Sn₇TiMg₈N₁₆ (space group R-3m); DFT (r2SCAN); shear modulus 131 GPa; modulus of elasticity 317 GPa
Bi₂SnNa₃ (space group Cmcm); DFT (r2SCAN); shear modulus 16 GPa; modulus of elasticity 42 GPa